Calculated properties

* SrPbHfTiO6 in Pmmm: MACE-MPA-0 (machine-learned potential) (remark: doubtful: the cell and its end members may not have kept one structure) energy of mixing ΔE_mix (reference states: Sr2HfTiO6 and Pb2HfTiO6, both in space group P4/mmm) -2.489 meV atom⁻¹